Computed values

| formula | case | method | remark | E(0/-1) − E_V, with E_V of ZnO [eV] |
|---|---|---|---|---|
| Zn vacancy near the interface of amorphous Al2O3 on ZnO(11-20) | 2.3 Å into the ZnO from interface 1 | TASK | one site in one model; one charge is only metastable; the same calculation in HSE06 missed its lab check | -0.02 |